* indium zinc oxide (amorphous, 1 In per 2 Zn), In atom (bonded to 5 O; 3.86 Å from the defect) at an O vacancy with one H 2.6 Å away (charge -1; as H on metal; the missing O was bonded to 2 In and 1 Zn; the metals nearest to the vacant site are Zn at 1.7 Å, In at 1.7 Å, In at 1.9 Å, In at 3.2 Å and Zn at 3.7 Å): HSE06 on r2SCAN geometries (remark: such values missed their lab check, which had only other elements; a learned potential made the glass; metals trap two of the electrons, and in HSE06 such forms are almost never as stable as charge +1) ¹¹⁵In nuclear quadrupole coupling constant (C_Q) 201 MHz
* amorphous In-Ga-Zn oxide (In:Ga:Zn = 1:1:2), In atom (with a share of the trapped electrons; neighbours O at 2.11, 2.12, 2.25 and 2.44 Å; nearest metal Ga at 2.67 Å; 4.56 Å from the defect) at interstitial H (charge -1; as a hydroxyl; nearest metals Zn at 2.5 Å, Zn at 2.6 Å, Zn at 2.6 Å, Zn at 2.6 Å and In at 2.7 Å): LAK on r2SCAN geometries (remark: such values missed their lab check, which had only other elements; a learned potential made the glass; it may ionize in a larger cell; metals trap two of the electrons, and in HSE06 such forms are almost never as stable as charge +1; includes a lasting rearrangement of the glass) ¹¹⁵In nuclear quadrupole coupling constant (C_Q) 326 MHz, asymmetry parameter η of the electric field gradient tensor 0.47
* indium zinc oxide (amorphous, 2 In per 1 Zn), In atom (bonded to 5 O; 3.70 Å from the defect) at an O vacancy (charge +2; the missing O was bonded to 3 In and 1 Zn; nearest metals In at 2.3 Å, In at 2.3 Å, In at 2.6 Å, Zn at 2.7 Å and In at 3.3 Å): r2SCAN (remark: such values missed their lab check, which had only other elements; a learned potential made the glass; includes a lasting rearrangement of the glass) ¹¹⁵In nuclear quadrupole coupling constant (C_Q) 199 MHz, asymmetry parameter η of the electric field gradient tensor 0.31
* indium gallium oxide (amorphous, 1 In per 1 Ga), In atom (bonded to 5 O at 2.08 to 2.22 Å), pristine structure from quench run 6: LAK on r2SCAN geometries (remark: such values missed their lab check, which had only other elements; a learned potential made the glass) ¹¹⁵In nuclear quadrupole coupling constant (C_Q) -113 MHz
* indium zinc oxide (amorphous, 1 In per 3 Zn), In atom (bonded to 6 O; to 5 O without the defect; 3.62 Å from the defect) at an O vacancy holding two H (charge +2; as one H on metal and a hydroxyl; the missing O was bonded to 3 In and 1 Zn; nearest metals Zn at 1.7 Å, In at 2.0 Å, In at 2.6 Å, In at 3.0 Å and In at 3.6 Å): HSE06 on r2SCAN geometries (remark: such values missed their lab check, which had only other elements; a learned potential made the glass) ¹¹⁵In nuclear quadrupole coupling constant (C_Q) -220 MHz
* amorphous phase of In-Ga-Zn-O with 3:2:1 cation stoichiometry, In atom (bonded to 6 O; 2.58 Å from the defect) at interstitial H (charge +1; as a hydroxyl; nearest metals In at 2.6 Å, In at 2.6 Å, Ga at 2.6 Å, Ga at 2.7 Å and In at 3.0 Å): HSE06 on r2SCAN geometries (remark: such values missed their lab check, which had only other elements; a learned potential made the glass) ¹¹⁵In nuclear quadrupole coupling constant (C_Q) -222 MHz
* amorphous In-Ga-Zn oxide (In:Ga:Zn = 10:1:1), In atom (bonded to 6 O; 2.67 Å from the defect) at interstitial H (charge -1; as a hydroxyl; nearest metals In at 2.7 Å, In at 2.8 Å, Zn at 2.9 Å, In at 3.2 Å and In at 3.3 Å): r2SCAN (remark: such values missed their lab check, which had only other elements; a learned potential made the glass; it may ionize in a larger cell; metals trap two of the electrons, and in HSE06 such forms are almost never as stable as charge +1) ¹¹⁵In nuclear quadrupole coupling constant (C_Q) 183 MHz, asymmetry parameter η of the electric field gradient tensor 0.66
* amorphous In-Ga oxide (In:Ga = 2:1), In atom (bonded to 5 O and 1 H; to 5 O without the defect; 1.80 Å from the defect) at interstitial H (charge -1; as H on metal; nearest metals In at 1.8 Å, In at 1.8 Å, Ga at 3.0 Å, Ga at 3.1 Å and In at 3.3 Å): HSE06 on r2SCAN geometries (remark: such values missed their lab check, which had only other elements; a learned potential made the glass; usually not the lowest form at this charge) ¹¹⁵In nuclear quadrupole coupling constant (C_Q) 229 MHz
* amorphous phase of In-Ga-Zn-O with 5:1:6 cation stoichiometry, In atom (bonded to 5 O; 3.73 Å from the defect) at an O vacancy holding two H (charge +2; as one H on metal and a hydroxyl; the missing O was bonded to 4 Zn; nearest metals Zn at 1.9 Å, Zn at 1.9 Å, Zn at 2.0 Å, Zn at 2.0 Å and Ga at 3.6 Å): LAK on r2SCAN geometries (remark: such values missed their lab check, which had only other elements; a learned potential made the glass) ¹¹⁵In nuclear quadrupole coupling constant (C_Q) -255 MHz
* amorphous phase of In-Ga-Zn-O with 2:3:1 cation stoichiometry, In atom (bonded to 6 O; 2.85 Å from the defect) at an O vacancy holding two H (charge +2; as one H on metal and a hydroxyl; the missing O was bonded to 1 In and 2 Ga; nearest metals Ga at 1.9 Å, In at 2.1 Å, Ga at 2.5 Å, In at 3.1 Å and Ga at 3.5 Å): r2SCAN (remark: such values missed their lab check, which had only other elements; a learned potential made the glass) ¹¹⁵In nuclear quadrupole coupling constant (C_Q) -254 MHz, asymmetry parameter η of the electric field gradient tensor 0.43
* indium zinc oxide (amorphous, 1 In per 1 Zn), In atom (bonded to 6 O; 3.71 Å from the defect) at an O vacancy (charge 0; the missing O was bonded to 2 In and 2 Zn; nearest metals In at 1.7 Å, In at 2.0 Å, Zn at 2.1 Å, Zn at 2.5 Å and In at 3.6 Å): HSE06 on r2SCAN geometries (remark: such values missed their lab check, which had only other elements; a learned potential made the glass) ¹¹⁵In nuclear quadrupole coupling constant (C_Q) -125 MHz
* amorphous In-Ga-Zn oxide (In:Ga:Zn = 5:1:3), In atom (bonded to 5 O and 1 H; to 6 O without the defect; 1.93 Å from the defect) at interstitial H (charge -1; as H on metal; nearest metals In at 1.8 Å, In at 1.9 Å, Zn at 2.8 Å, Ga at 2.9 Å and Zn at 3.2 Å): r2SCAN (remark: such values missed their lab check, which had only other elements; a learned potential made the glass; usually not the lowest form at this charge) ¹¹⁵In nuclear quadrupole coupling constant (C_Q) 171 MHz, asymmetry parameter η of the electric field gradient tensor 0.43
* amorphous In-Zn oxide (In:Zn = 5:1), In atom (bonded to 5 O; 3.63 Å from the defect) at an O vacancy holding two H (charge 0; as two H on metals; the missing O was bonded to 3 In; nearest metals In at 2.0 Å, In at 2.3 Å, In at 2.5 Å, Zn at 2.9 Å and In at 3.4 Å): LAK on r2SCAN geometries (remark: such values missed their lab check, which had only other elements; a learned potential made the glass) ¹¹⁵In nuclear quadrupole coupling constant (C_Q) -110 MHz
* amorphous phase of In-Ga-Zn-O with 2:1:3 cation stoichiometry, In atom (bonded to 5 O at 2.06 to 2.37 Å), pristine structure from quench run 3: r2SCAN with semicore states (remark: such values missed their lab check, which had only other elements; a learned potential made the glass) ¹¹⁵In nuclear quadrupole coupling constant (C_Q) 216 MHz
* amorphous phase of In-Ga-Zn-O with 2:1:1 cation stoichiometry, In atom (bonded to 6 O; to 5 O without the defect; 3.94 Å from the defect) at an O vacancy with one H 2.6 Å away (charge -1; as H on metal; the missing O was bonded to 1 In, 1 Ga and 2 Zn; the metals nearest to the vacant site are Ga at 1.6 Å, In at 1.7 Å, Zn at 2.2 Å, Zn at 2.3 Å and Zn at 3.6 Å): HSE06 on r2SCAN geometries (remark: such values missed their lab check, which had only other elements; a learned potential made the glass; metals trap two of the electrons, and in HSE06 such forms are almost never as stable as charge +1) ¹¹⁵In nuclear quadrupole coupling constant (C_Q) -293 MHz
* amorphous phase of In-Ga-Zn-O with 1:2:1 cation stoichiometry, In atom (bonded to 6 O at 2.09 to 2.22 Å), pristine structure from quench run 5: r2SCAN with semicore states (remark: such values missed their lab check, which had only other elements; a learned potential made the glass) ¹¹⁵In nuclear quadrupole coupling constant (C_Q) -137 MHz
* amorphous phase of In-Ga-Zn-O with 1:4:1 cation stoichiometry, In atom (bonded to 6 O; 3.93 Å from the defect) at an O vacancy holding one H (charge -1; as H on metal; the missing O was bonded to 2 Ga; nearest metals Ga at 1.9 Å, Ga at 2.3 Å, Zn at 2.6 Å, Ga at 2.9 Å and Zn at 3.0 Å): r2SCAN (remark: such values missed their lab check, which had only other elements; a learned potential made the glass; metals trap two of the electrons, and in HSE06 such forms are almost never as stable as charge +1) ¹¹⁵In nuclear quadrupole coupling constant (C_Q) 97 MHz, asymmetry parameter η of the electric field gradient tensor 0.41
* amorphous phase of In-Ga-Zn-O with 3:1:1 cation stoichiometry, In atom (bonded to 5 O; 2.50 Å from the defect) at an O vacancy with one H 2.8 Å away (charge -1; as H on metal; the missing O was bonded to 3 In and 1 Ga; the metals nearest to the vacant site are Ga at 1.4 Å, In at 2.0 Å, In at 2.5 Å, In at 3.6 Å and Ga at 3.9 Å): LAK on r2SCAN geometries (remark: such values missed their lab check, which had only other elements; a learned potential made the glass; metals trap two of the electrons, and in HSE06 such forms are almost never as stable as charge +1) ¹¹⁵In nuclear quadrupole coupling constant (C_Q) -211 MHz
* indium zinc oxide (amorphous, 1 In per 5 Zn), In atom (bonded to 6 O; 3.85 Å from the defect) at interstitial H (charge -1; as a hydroxyl; nearest metals Zn at 2.4 Å, Zn at 2.4 Å, Zn at 2.6 Å, Zn at 2.8 Å and In at 2.9 Å): HSE06 on r2SCAN geometries (remark: such values missed their lab check, which had only other elements; a learned potential made the glass; it may ionize in a larger cell; metals trap two of the electrons, and in HSE06 such forms are almost never as stable as charge +1) ¹¹⁵In nuclear quadrupole coupling constant (C_Q) 144 MHz
* amorphous phase of In-Ga-Zn-O with 4:1:1 cation stoichiometry, In atom (bonded to 5 O at 2.06 to 2.20 Å), pristine structure from quench run 7: r2SCAN with semicore states (remark: such values missed their lab check, which had only other elements; a learned potential made the glass) ¹¹⁵In nuclear quadrupole coupling constant (C_Q) 392 MHz
* indium gallium oxide (amorphous, 3 In per 1 Ga), In atom (bonded to 6 O at 2.14 to 2.30 Å), pristine structure from quench run 5: r2SCAN with semicore states (remark: such values missed their lab check, which had only other elements; a learned potential made the glass; the sign means little, as η is near 1) ¹¹⁵In nuclear quadrupole coupling constant (C_Q) 192 MHz
* amorphous In2O3, In atom (bonded to 6 O; 3.12 Å from the defect) at an O vacancy (charge +2; the missing O was bonded to 3 In; nearest metals In at 2.2 Å, In at 2.3 Å, In at 2.4 Å, In at 3.1 Å and In at 3.2 Å): r2SCAN (remark: such values missed their lab check, which had only other elements; a learned potential made the glass) ¹¹⁵In nuclear quadrupole coupling constant (C_Q) -73 MHz, asymmetry parameter η of the electric field gradient tensor 0.50
* amorphous In-Ga oxide (In:Ga = 1:2), In atom (bonded to 6 O at 2.08 to 2.39 Å), defect-free, quenched sample 6: LAK on r2SCAN geometries (remark: such values missed their lab check, which had only other elements; a learned potential made the glass) ¹¹⁵In nuclear quadrupole coupling constant (C_Q) 224 MHz
* underdense amorphous InGaZnO4 of density 5.24 g/cm³, In atom (bonded to 4 O; to 5 O without the defect; 3.81 Å from the defect) at interstitial H (charge +1; as a hydroxyl; nearest metals Zn at 2.5 Å, In at 2.7 Å, Zn at 3.0 Å, Zn at 3.1 Å and Ga at 3.4 Å): r2SCAN (remark: such values missed their lab check, which had only other elements; a learned potential made the glass; includes a lasting rearrangement of the glass) ¹¹⁵In nuclear quadrupole coupling constant (C_Q) 325 MHz, asymmetry parameter η of the electric field gradient tensor 0.59
* amorphous phase of In-Ga-Zn-O with 3:1:2 cation stoichiometry, In atom (bonded to 6 O; 3.85 Å from the defect) at an O vacancy with one H 2.0 Å away (charge -1; as H on metal; the missing O was bonded to 3 In; the metals nearest to the vacant site are In at 1.7 Å, In at 1.7 Å, In at 2.2 Å, Ga at 3.6 Å and Ga at 3.6 Å): HSE06 on r2SCAN geometries (remark: such values missed their lab check, which had only other elements; a learned potential made the glass; metals trap two of the electrons, and in HSE06 such forms are almost never as stable as charge +1) ¹¹⁵In nuclear quadrupole coupling constant (C_Q) 204 MHz
* indium gallium oxide (amorphous, 1 In per 5 Ga), In atom (bonded to 6 O; 3.66 Å from the defect) at an O vacancy (charge 0; the missing O was bonded to 1 In and 2 Ga; nearest metals Ga at 1.3 Å, Ga at 1.4 Å, In at 2.6 Å, Ga at 3.3 Å and In at 3.7 Å): r2SCAN (remark: such values missed their lab check, which had only other elements; a learned potential made the glass; the sign means little, as η is near 1) ¹¹⁵In nuclear quadrupole coupling constant (C_Q) 210 MHz, asymmetry parameter η of the electric field gradient tensor 0.99
* amorphous In-Ga-Zn oxide (In:Ga:Zn = 1:3:2), In atom (bonded to 6 O; 3.89 Å from the defect) at an O vacancy holding one H (charge -1; as H on metal; the missing O was bonded to 2 Ga and 2 Zn; nearest metals Ga at 1.8 Å, Zn at 2.2 Å, Ga at 2.4 Å, Zn at 3.3 Å and Ga at 3.6 Å): r2SCAN (remark: such values missed their lab check, which had only other elements; a learned potential made the glass; metals trap two of the electrons, and in HSE06 such forms are almost never as stable as charge +1) ¹¹⁵In nuclear quadrupole coupling constant (C_Q) 223 MHz, asymmetry parameter η of the electric field gradient tensor 0.33